Simulation summary

the Nb adatom on Si-terminated C40 NbSi2(10-11), top atoms shifted to the lowest form found in the cut's own cell by PBEsol + transition-state theory with r²SCAN vibrations (remark: the same calculation in r2SCAN missed its lab check on pure metals' adatoms; its lowest form is Nb on Si's site plus Si adatom; a lower path may exist; this form of the face wouldn't be stable in equilibrium) -> base-10 logarithm of the defect diffusion coefficient (cm²/s) parallel to [010] at 300 °C -15.9, log10(δD_s / cm³ s⁻¹) at 100 °C along [010], stoichiometric crystal -44.9, log10(δD_s / cm³ s⁻¹) at 300 °C along [010], stoichiometric crystal -33.2, log10(δD_s / cm³ s⁻¹) at 400 °C along [010], stoichiometric crystal -29.9
ZrOBr → ZrO + Br (gas phase) by ωB97M-V//ωB97X-D3(BJ) (remark: not checked against measurements; a ground state's spin is unsure; spin-contaminated) -> energy required to break the bond at T = 0 K 4.09 eV
second intermediate in the aqueous cleavage of the Ge-Sn bond of Ge(OH)3-SnH3 (a cluster model of GeSn) by water, 3 further explicit waters, in pure water, associative path; at this point: with the bond broken and a new group on the center by ωB97M-V/SMD//B3LYP-D4 -> IAO atomic charge at the Ge centre 1.79 e, leaving Sn atom charge (IAO) -0.07 e
TiOF → TiF + O (gas phase) by PBE0-D3(BJ)//ωB97X-D3(BJ) (remark: not checked against measurements) -> energy required to break the bond at T = 0 K 6.55 eV
regular silicon-silicon bond near the interface of SiO2 on Si0.75Ge0.25(001) biaxially strained to match silicon, 1.6 Å into the Si0.75Ge0.25 from interface 1, total charge 0, reaction: Si-Si + HCl → Si-Cl + H-Si by HISS + transition-state theory with a kT/h prefactor (remark: one path at one site in one model; more than one step, with one saddle converged; not checked against measurements) -> log₁₀ of the forward reaction rate (s⁻¹) including zero-point energy at 125 °C -6.8, log₁₀ of the forward reaction rate (s⁻¹) including zero-point energy at 400 °C 1.5, log10 kr (s⁻¹, ZPE-corrected, T = 125 °C) -0.7, log10 kr (s⁻¹, ZPE-corrected, T = 400 °C) 5.1
4H-silicon carbide [P6_3mc, #186], substitutional W on the Si site (W_Si), 4H polytype, charge +1, spin 1/2, on the quasi-cubic site of Si, about Cs symmetry, nucleus: W with 4 C at 1.98 to 2.01 Å, part of the defect and with the most spin by HSE06 (remark: transition-metal guests' couplings missed their lab check; the orbital term is left out, and may be large; the isotropic part lacks core polarization; in a test radical the isotropic part was over 25% off the all-electron value) -> dipolar hyperfine constant T(¹⁸³W) (A∥ = A_iso + 2T) 25.0 MHz
Σ65 (970)[001] symmetric tilt grain boundary in bcc W by r2SCAN (remark: this method missed its lab check) -> grain-boundary energy γGB 2.039 J m⁻², excess volume per area, ΔV/A 0.17 Å
gas-phase dissociation IrCp(CO)(PMe3) → IrCp(PMe3) + CO by PBE0-D3(BJ)//ωB97X-D3(BJ) (remark: not checked against measurements) -> energy required to break the bond at T = 0 K 3.31 eV
amorphous In-Ga-Zn oxide (In:Ga:Zn = 2:1:2), O atom (bonded to 1 In, 1 Ga and 1 Zn; 2.99 Å from the defect) at interstitial H (charge +1; as a hydroxyl; nearest metals Ga at 2.3 Å, Zn at 2.4 Å, Ga at 2.5 Å, Ga at 2.9 Å and In at 3.3 Å) by HSE06 on r²SCAN geometries (remark: such values missed their lab check; a learned potential made the glass; includes a lasting rearrangement of the glass; the sign means little, as η is near 1) -> ¹⁷O C_Q -3.27 MHz
amorphous InGaZnO4 (cooled at 3 K/ps), In atom (bonded to 5 O at 2.04 to 2.28 Å), defect-free, quenched sample 5 by r²SCAN with semicore states (remark: such values missed their lab check, which had only other elements; a learned potential made the glass) -> quadrupole coupling constant C_Q of ¹¹⁵In -235 MHz
SiCl4 adsorbed on α-cristobalite SiO2(101) with 4.9 OCH3 per nm², coverage 0.61 per nm², intact by r²SCAN+rVV10 (remark: distant slab atoms move, so it may depend on the cell's size; at best metastable, as a reacted form is lower in r2SCAN+rVV10) -> d_min(Cl_ads···O_surf), nonbonded 3.18 Å, largest Δr(Si–Cl) upon adsorption 0.013 Å
a-Si3N4 with 4.3 NH2/nm² and 4.3 NH/nm², tricarbonyl(trimethylenemethane)ruthenium adsorbed on a full inhibitor layer of HCOOH (bound by HCOOH + NH2* → CHO2* + NH3; 4.3 per nm²), 1.16 nm² cell by r²SCAN+rVV10 (remark: one patch of a glass that a learned potential made; the slab has a lower form) -> d(C_ads–H_surf), shortest 2.47 Å, precursor Ru height above the top non-hydrogen atom of the undisturbed layer 1.7 Å, net Bader charge on the adsorbed molecule 0.01 e
bare Cu(111) slab, O atom (bonded to H and C, and to Cu of the surface) of intact adsorbed ethylene glycol, coverage 1.14 per nm² by r²SCAN ΔSCF on r²SCAN+rVV10 geometries (remark: not checked against measurements) -> core-level O 1s binding-energy shift (relative to O bonded to H and C in gaseous glycol, 1.42 Å from its heavy neighbour, after adding the adsorbate-free surface's work function) -0.91 eV, initial-state part of the O 1s shift (relative to O bonded to H and C in gaseous glycol, 1.42 Å from its heavy neighbour, after adding the adsorbate-free surface's work function) 2.06 eV, final-state (screening) part of the O 1s shift (relative to O bonded to H and C in gaseous glycol, 1.42 Å from its heavy neighbour, after adding the adsorbate-free surface's work function) -2.97 eV
polar orthorhombic Hf0.5Zr0.5O2 with Si substituting for 9.38% of the cations, stress-free, one quasi-random Zr15Hf14Si3O64 cell by PBEsol -> average clamped static dielectric constant 29.3, static dielectric tensor component ε11 at fixed strain, with 1 along the long axis a 22.5, strain-clamped static dielectric constant εbb 30.2, εcc(0) at fixed strain, c being the polar axis 35.3
CH3N adsorbed on Si-terminated ZrSi2(021) (axes c < a < b) by r²SCAN+rVV10//rev-vdW-DF2 (remark: the same calculation in rev-vdW-DF2 missed its lab check) -> formation energy E_f with respect to gaseous CH4, NH3 and H2 0.03 eV
third activated complex formed as H3PO4 breaks the Si–N bond of Si(NH2)F2-NH2 (a cluster mimicking silicon nitride) in aqueous solution, 3 further explicit waters, etchant at 1 mol/L, associative path; at this point: H transfer by B3LYP-D4/C-PCM -> Si–N distance to the leaving group 1.951 Å, magnitude of the imaginary frequency ν‡ 888 cm⁻¹
H2O on clean Ti(0001), coverage 0.84 per nm², intact by r²SCAN+rVV10 (remark: the slab's magnetism is unchecked; the slab's magnetism is probably much exaggerated; at best metastable, as a reacted form is lower in r2SCAN+rVV10) -> surface distortion energy 0.13 eV, E_def(adsorbate) 0.01 eV, interaction energy (E_int) of the distorted fragments, adsorbate and surface -0.84 eV, nonlocal dispersion contribution to the adsorption energy -0.11 eV, zero-point energy change upon adsorption (ΔZPE) 0.06 eV, highest harmonic vibrational frequency of the adsorbate 3741 cm⁻¹
bare monoclinic ZrO2(-111), ordered monolayer of the amine C8H19N (R-NH2 → RNH2*, R = octyl), 2.25 molecules per nm², 1 per cell by r²SCAN+rVV10 on rev-vdW-DF2 geometries (remark: this kind of calculation missed its lab check; such changes were mostly too negative) -> ΔΦ (vacuum level shift, no band bending) -1.60 eV
gas-phase reaction Ni(allyl)2 → Ni(allyl) + allyl by a collision-limit estimate on ωB97M(2)//PBE0-D3(BJ) (remark: not checked against measurements; far from the other functionals) -> upper-limit estimate of log10(k∞ / s⁻¹) at T = 200 °C -25.7, upper-limit estimate of log10(k∞ / s⁻¹) at T = 300 °C -17.7, upper-limit estimate of log10(k∞ / s⁻¹) at T = 400 °C -12.1
rutile TiO2 with 1 Sr for Ti and 1 O vacancy in 16 formula units, lowest arrangement found, stress-free, space group Cm, the ideal rutile cell's axes a ≤ b by LDA (remark: not checked against measurements; the rutile cell is partly reconstructed; the rutile cell can't hold a distortion that may lower it; undoped rutile TiO2 comes out much too soft; includes local shifts around the defects) -> polar displacement parallel to a averaged over titanium sites 0.007 Å, mean polar off-centring of titanium along the b axis 0.007 Å, average polar displacement of Ti along c 0.045 Å
amorphous In-Ga-Zn oxide (In:Ga:Zn = 1:1:2), Ga atom (bonded to 5 O; 3.54 Å from the defect) at interstitial H (charge -1; as a hydroxyl; nearest metals Zn at 2.5 Å, In at 2.6 Å, Zn at 2.6 Å, Zn at 2.9 Å and Zn at 3.0 Å) by r2SCAN (remark: not checked against measurements; a learned potential made the glass; it may ionize in a larger cell; metals trap two of the electrons, and in HSE06 such forms are almost never as stable as charge +1; includes a lasting rearrangement of the glass; without the cell's charged background, about 0.2 eV higher per unit of positive charge; with the core hole its sign may differ) -> initial-state ΔBE(Ga 1s) vs. the Ga mean in the defect-free film -0.09 eV, Ga 1s binding energy shift in the initial-state approximation, relative to the same atom without the defect 0.03 eV
CO2 adsorbed on Mo(110) precovered with 10.7 O per nm², 1.12 nm² cell by rev-vdW-DF2 (remark: the layer has a lower arrangement that the search missed) -> nearest-neighbour C_ads–Mo_surf distance 2.18 Å, nearest-neighbour O_ads–Mo_surf distance 2.19 Å, maximum O-C bond length within the adsorbate 1.32 Å
CH3CH(CH2)CH3 transfer from Al(CH3CH(CH2)CH3)3Cl* to the Al-terminated RuAl(100) surface to give Al(CH3CH(CH2)CH3)2Cl* and CH3CH(CH2)CH3* by RPBE//rev-vdW-DF2 (remark: this method puts whole depositions too far uphill) -> ΔEr (each adsorbed species calculated separately) -0.28 eV
Ga-Zn-O in the amorphous phase (Ga:Zn at. ratio 1:5), Zn atom (bonded to 4 O; 2.11 Å from the defect) at an O vacancy (charge +2; the missing O was bonded to 4 Zn; nearest metals Zn at 2.1 Å, Zn at 2.3 Å, Zn at 2.3 Å, Zn at 2.4 Å and Zn at 2.9 Å) by HSE06 on r²SCAN geometries (remark: such values missed their lab check; a learned potential made the glass) -> QCC C_Q for Zn-67 42.1 MHz